First-principles data

Task: estimate the HISS result for a (010)-oriented surface of MoTa₅ [Cmmm, No. 65] (20.8 Å slab).
Answer: DOS near E_F (about ±0.2 eV) 0.915 states/eV per atom